Relaxed structures from a DFT study of the reaction O-H* + Co(iPr-amd)2 → O-Co(iPr-amd)* + HiPr-amd (first ligand exchange; iPr-amd = N,N'-diisopropylacetamidinato) on α-cristobalite SiO2(101) with 4.9 single silanols per nm²

They can include metastable forms and reference structures, such as a clean host or a free molecule. Learned potentials proposed many of the starting structures, and made any amorphous part.

A slab (C8CoH32N2O64Si32, net moment 1 μB), relaxed in r2SCAN+rVV10 with the first 40 atoms held:
139
Lattice="12.8567 0 0 -2.0524 12.6918 0 0 0 27.5" pbc="T T F"
H 7.08 2.814 6
H 3.353 5.987 6
H -0.375 9.16 6
H 8.755 12.333 6
H 1.73 0.184 6.474
H 10.859 3.357 6.474
H 7.132 6.53 6.474
H 3.405 9.703 6.474
O 5.86 1.102 7.332
O 2.133 4.275 7.332
O 11.262 7.448 7.332
O 7.535 10.621 7.332
Si 6.589 2.542 7.355
Si 2.862 5.715 7.355
Si -0.866 8.888 7.355
Si 8.264 12.061 7.355
Si 2.254 0.295 7.843
O 9.267 0.518 7.773
Si 11.383 3.467 7.843
O 5.539 3.691 7.773
Si 7.656 6.64 7.843
O 1.812 6.864 7.773
Si 3.929 9.813 7.843
O 10.941 10.037 7.773
O 0 2.816 7.898
O 9.129 5.989 7.898
O 5.402 9.162 7.898
O 1.675 12.335 7.898
Si 5.232 0.017 8.345
O 2.383 1.84 8.29
Si 1.505 3.19 8.345
O 11.512 5.013 8.29
Si 10.634 6.363 8.345
O 7.785 8.186 8.29
Si 6.907 9.536 8.345
O 4.058 11.358 8.29
O 7.806 2.577 8.414
O 4.078 5.75 8.414
O 0.351 8.923 8.414
O 9.481 12.096 8.414
Si 9.106 1.719 8.856
O 10.407 2.675 8.866
Si 5.377 4.893 8.86
O 6.682 5.846 8.864
Si 1.648 8.063 8.851
O 2.954 9.017 8.863
Si 10.785 11.237 8.858
O -0.777 12.201 8.861
O 5.194 0.694 9.809
O 1.514 3.859 9.804
O 10.648 6.997 9.828
O 6.947 10.182 9.82
O 1.443 7.461 10.334
O 8.928 1.148 10.365
O 5.194 4.352 10.377
O 10.633 10.664 10.362
O 0.082 2.193 11.239
Si 0.841 3.626 11.242
O 5.487 8.501 11.211
Si 6.269 9.918 11.25
Si 4.548 0.46 11.269
O 9.193 5.343 11.261
Si 9.975 6.765 11.269
O 1.75 11.725 11.283
O -0.202 4.818 11.565
O 8.959 7.977 11.596
O 5.224 11.113 11.565
O 3.548 1.659 11.676
Si 9.398 1.351 11.905
Si 5.643 4.559 11.923
Si 1.916 7.707 11.863
Si -1.744 10.882 11.902
O 3.39 7.084 12.102
O 10.879 0.786 12.177
O 7.114 3.955 12.19
O 2.061 9.266 12.195
O -0.281 10.295 12.201
O 5.805 0.528 12.303
O 9.458 2.912 12.305
O 2.013 3.705 12.345
O 5.764 6.123 12.325
O -1.668 12.457 12.26
Si 12.436 1.153 12.385
Si 8.667 4.315 12.406
O 11.128 6.796 12.405
Si 4.92 7.497 12.36
O 7.416 9.961 12.389
Si 1.289 10.675 12.462
Si -0.401 5.929 12.731
Si 8.752 9.11 12.74
Si 4.997 12.273 12.658
O 8.364 0.501 12.84
Si 3.29 2.813 12.791
O 0.87 6.921 12.823
O 10.022 10.104 12.824
O 4.594 3.775 12.874
O -0.157 1.845 13.841
O 5.092 8.269 13.796
O 8.927 5.002 13.865
O 1.649 11.259 13.881
H 4.607 10.534 14.047
H 0.781 1.897 14.096
O -0.738 5.18 14.142
O 4.549 11.504 14.066
O 2.8 2.224 14.21
H 9.851 4.997 14.154
H 5.989 8.259 14.158
O 8.412 8.394 14.165
H -0.38 4.293 14.262
H 8.754 7.504 14.3
H 7.252 2.132 14.607
H 3.22 1.508 14.763
Co 2.83 12.193 14.945
H -0.263 12.183 15.387
C 7.162 2.508 15.628
H 6.354 3.242 15.643
H 6.174 12.657 15.621
H 8.094 3.012 15.888
N 3.526 0.334 15.982
N 5.634 0.709 16.208
C 0.173 12.464 16.35
H 1.303 1.74 16.486
C 8.024 0.353 16.619
C 6.879 1.357 16.59
H 0.949 10.472 16.642
C 4.457 0.875 16.791
H 0.263 0.398 16.966
C 1.284 0.781 17.008
H 8.932 0.836 16.985
C 0.324 11.191 17.174
H 5.738 12.204 17.274
H -0.652 10.733 17.351
H 6.769 1.769 17.6
H 3.519 2.411 17.923
H 1.529 0.954 18.056
C 4.185 1.563 18.088
H 0.779 11.4 18.146
H 5.097 1.918 18.559
H 3.681 0.882 18.776

A slab (C8CoH32N2O64Si32, net moment 3 μB), relaxed in r2SCAN+rVV10 with the first 40 atoms held:
139
Lattice="12.8567 0 0 -2.0524 12.6918 0 0 0 27.5" pbc="T T F"
H 7.08 2.814 6
H 3.353 5.987 6
H -0.375 9.16 6
H 8.755 12.333 6
H 1.73 0.184 6.474
H 10.859 3.357 6.474
H 7.132 6.53 6.474
H 3.405 9.703 6.474
O 5.86 1.102 7.332
O 2.133 4.275 7.332
O 11.262 7.448 7.332
O 7.535 10.621 7.332
Si 6.589 2.542 7.355
Si 2.862 5.715 7.355
Si -0.866 8.888 7.355
Si 8.264 12.061 7.355
Si 2.254 0.294 7.843
O 9.266 0.518 7.774
Si 11.383 3.467 7.843
O 5.539 3.691 7.774
Si 7.656 6.64 7.843
O 1.812 6.864 7.774
Si 3.929 9.813 7.843
O 10.942 10.037 7.774
O 0 2.816 7.898
O 9.129 5.989 7.898
O 5.402 9.162 7.898
O 1.675 12.335 7.898
Si 5.232 0.017 8.345
O 2.383 1.84 8.29
Si 1.505 3.19 8.345
O 11.512 5.013 8.29
Si 10.634 6.363 8.345
O 7.785 8.186 8.29
Si 6.907 9.536 8.345
O 4.058 11.358 8.29
O 7.806 2.577 8.414
O 4.078 5.75 8.414
O 0.351 8.923 8.414
O 9.48 12.096 8.414
Si 9.106 1.719 8.853
O 10.406 2.676 8.866
Si 5.38 4.896 8.851
O 6.681 5.851 8.862
Si 1.649 8.064 8.853
O 2.954 9.018 8.862
Si 10.78 11.236 8.855
O -0.778 12.195 8.862
O 5.221 0.659 9.83
O 1.519 3.824 9.827
O 10.647 6.999 9.827
O 6.942 10.188 9.818
O 1.457 7.464 10.339
O 10.578 10.654 10.347
O 8.922 1.144 10.356
O 5.21 4.344 10.359
O 0.038 2.177 11.248
O 5.456 8.523 11.199
Si 6.256 9.929 11.244
Si 4.53 0.432 11.274
Si 0.834 3.589 11.264
O 9.189 5.347 11.258
Si 9.975 6.766 11.267
O 1.691 11.72 11.264
O 3.57 1.673 11.644
O -0.18 4.808 11.58
O 8.954 7.972 11.597
O 5.226 11.133 11.57
Si 9.391 1.354 11.893
Si 5.657 4.578 11.898
Si 1.92 7.717 11.873
Si 11.073 10.857 11.88
O 3.394 7.1 12.132
O -0.328 10.228 12.115
O 10.856 0.752 12.171
O 7.118 3.955 12.192
O 2.047 9.28 12.203
O -1.677 12.429 12.238
O 9.478 2.917 12.278
O 5.787 6.144 12.279
O 5.731 0.438 12.384
Si 12.414 1.116 12.384
O 1.975 3.609 12.406
Si 8.675 4.311 12.399
O 11.13 6.787 12.4
Si 4.93 7.509 12.357
O 7.397 9.953 12.388
Si 1.212 10.661 12.431
Si -0.395 5.927 12.734
Si 8.729 9.1 12.741
Si 5.003 12.267 12.689
O 8.326 0.554 12.828
Si 3.324 2.801 12.793
O 4.582 3.824 12.83
O 0.872 6.924 12.825
O 9.995 10.096 12.828
O 5.15 8.257 13.799
O -0.192 1.779 13.853
O 8.933 4.977 13.867
O 1.468 11.26 13.866
O -0.744 5.195 14.15
H 6.054 8.212 14.143
H 4.824 10.548 14.148
O 4.658 11.505 14.126
H 0.709 1.707 14.197
O 3.038 2.173 14.248
H 9.856 4.971 14.161
O 8.368 8.382 14.16
H 6.33 2.342 14.29
H -0.324 4.344 14.321
H 8.766 7.523 14.335
H 3.813 1.84 14.785
Co 2.756 12.118 14.896
H 6.566 4.435 15.345
C 6.262 2.306 15.382
H 8.398 2.593 15.543
H 7.905 0.894 15.557
N 5.236 1.284 15.633
H 4.873 3.975 15.555
C 5.897 3.723 15.834
C 7.639 1.894 15.902
H 1.162 9.948 16.643
N 2.285 12.34 16.815
C 4.839 0.867 16.859
H 6.01 3.855 16.91
H -0.371 11.981 16.901
H 7.675 1.899 16.994
H 2.629 9.83 17.625
C 1.596 10.18 17.619
C 1.533 11.681 17.865
C 0.089 12.179 17.872
H 4.277 2.575 17.997
H 2.097 0.562 18.057
C 4.917 1.697 18.103
H 5.932 2.057 18.264
H 1.04 9.637 18.385
H -0.494 11.672 18.644
H 1.987 11.889 18.844
H 4.6 1.136 18.979

A slab (C8CoH32N2O64Si32, net moment 3 μB), relaxed in r2SCAN+rVV10 with the first 40 atoms held:
139
Lattice="12.8567 0 0 -2.0524 12.6918 0 0 0 27.5" pbc="T T F"
H 7.08 2.814 6
H 3.353 5.987 6
H -0.375 9.16 6
H 8.755 12.333 6
H 1.73 0.184 6.474
H 10.859 3.357 6.474
H 7.132 6.53 6.474
H 3.405 9.703 6.474
O 5.86 1.102 7.332
O 2.133 4.275 7.332
O 11.262 7.448 7.332
O 7.535 10.621 7.332
Si 6.589 2.542 7.355
Si 2.862 5.715 7.355
Si -0.866 8.888 7.355
Si 8.264 12.061 7.355
Si 2.254 0.294 7.843
O 9.266 0.518 7.774
Si 11.383 3.467 7.843
O 5.539 3.691 7.774
Si 7.656 6.64 7.843
O 1.812 6.864 7.774
Si 3.929 9.813 7.843
O 10.942 10.037 7.774
O 0 2.816 7.898
O 9.129 5.989 7.898
O 5.402 9.162 7.898
O 1.675 12.335 7.898
Si 5.232 0.017 8.345
O 2.383 1.84 8.29
Si 1.505 3.19 8.345
O 11.512 5.013 8.29
Si 10.634 6.363 8.345
O 7.785 8.186 8.29
Si 6.907 9.536 8.345
O 4.058 11.358 8.29
O 7.806 2.577 8.414
O 4.078 5.75 8.414
O 0.351 8.923 8.414
O 9.48 12.096 8.414
Si 5.38 4.897 8.848
Si 9.105 1.718 8.855
O 10.407 2.674 8.866
O 6.682 5.851 8.863
Si 1.649 8.063 8.852
O 2.953 9.018 8.863
Si 10.778 11.236 8.854
O -0.777 12.194 8.863
O 5.233 0.671 9.826
O 1.525 3.803 9.838
O 10.66 7.004 9.823
O 6.935 10.189 9.819
O 1.457 7.45 10.332
O 10.564 10.657 10.345
O 8.913 1.148 10.36
O 5.206 4.341 10.353
O 9.231 5.308 11.226
O 5.474 8.504 11.198
O 1.714 11.697 11.201
Si 4.543 0.415 11.266
O 0.052 2.146 11.262
Si 0.852 3.556 11.279
Si 9.994 6.74 11.261
Si 6.268 9.912 11.253
O -0.159 4.777 11.602
O 8.956 7.928 11.6
O 5.231 11.101 11.611
O 3.572 1.639 11.666
Si 9.387 1.337 11.898
Si 5.672 4.568 11.885
Si 1.931 7.699 11.862
Si 11.077 10.833 11.874
O 3.405 7.081 12.117
O -0.315 10.211 12.066
O 10.852 0.725 12.153
O 7.139 3.951 12.152
O 2.063 9.263 12.181
O 9.485 2.896 12.304
O 5.8 6.13 12.282
O -1.681 12.398 12.269
O 5.733 0.418 12.384
Si 12.407 1.087 12.391
O 1.988 3.565 12.429
Si 8.692 4.299 12.382
O 11.149 6.767 12.392
Si 4.94 7.492 12.353
O 7.421 9.928 12.385
Si 1.226 10.648 12.372
Si -0.378 5.911 12.739
Si 8.744 9.061 12.741
Si 4.999 12.248 12.715
O 8.328 0.533 12.838
Si 3.353 2.778 12.806
O 4.598 3.811 12.816
O 0.889 6.91 12.823
O 10.02 10.047 12.825
O 8.946 5.012 13.83
O 5.148 8.239 13.797
O 1.48 11.277 13.791
O -0.225 1.75 13.865
H 9.865 4.991 14.136
H 6.051 8.199 14.144
H 0.655 1.636 14.245
O -0.728 5.195 14.164
O 8.389 8.341 14.161
H 4.799 10.562 14.197
O 4.634 11.518 14.163
O 3.1 2.168 14.279
H -0.318 4.341 14.336
H 8.722 7.446 14.289
H 6.854 2.183 14.368
H 3.848 1.873 14.849
H 5.805 3.482 14.938
Co 2.671 12.1 14.951
C 6.613 2.811 15.229
H 7.492 3.415 15.459
H -0.714 12.014 15.466
H 0.552 9.864 15.943
H 7.765 0.48 16.124
N 5.103 1.076 16.052
C 6.215 1.955 16.416
C -0.777 12.198 16.542
H 1.238 0.586 16.706
N 1.651 12.172 16.666
C 7.397 1.129 16.922
H -1.702 11.757 16.919
C 4.256 0.623 17.006
C 0.497 10.08 17.012
H 8.217 1.775 17.244
H 5.893 2.628 17.222
C 0.447 11.587 17.225
H -0.397 9.605 17.42
H 1.373 9.648 17.497
H 7.105 0.496 17.763
H 3.787 2.416 18.073
C 3.991 1.365 18.281
H 0.394 11.786 18.304
H 3.15 0.939 18.821
H 4.869 1.326 18.929

A molecule (C8H18N2), relaxed in r2SCAN+rVV10:
28
C8H18N2
H -1.843 -1.629 -0.379
C -1.412 -1.454 -2.926
C -0.474 -0.964 -1.835
C 0.755 -1.858 -1.696
N -1.216 -0.869 -0.586
C -0.764 -0.133 0.481
C -1.595 -0.294 1.734
N 0.253 0.628 0.335
C 0.705 1.463 1.43
C 1.976 0.862 2.025
C 0.97 2.867 0.897
H -0.887 -1.52 -3.88
H -1.79 -2.454 -2.691
H -2.264 -0.784 -3.043
H -0.139 0.051 -2.059
H 1.394 -1.493 -0.893
H 0.456 -2.886 -1.474
H 1.334 -1.866 -2.622
H -2.348 -1.073 1.618
H -0.965 -0.547 2.586
H -2.111 0.637 1.973
H -0.042 1.545 2.234
H 2.371 1.49 2.826
H 2.737 0.769 1.247
H 1.785 -0.135 2.429
H 1.717 2.825 0.102
H 0.059 3.299 0.479
H 1.336 3.524 1.689
